First-principles data

Compound, Case, Theory, Remark, Segregation energy from a substitutional site in bulk TiSi2 (negative if bound) [eV]
Al_Ti at the coincidence-site interface between C54 TiSi₂(001) and bcc-Ta(110), "substituting on the most compressed Ti site, one solute atom per 1.18 nm², matched at 6:15 surface cells, rotated by 10.7°, Ta strained by 1.6% and 0.2%, with a the shortest axis and c the longest", DFT-r2SCAN, "not checked against measurements; an idealized interface, with no sites tried inside the Ta", -0.55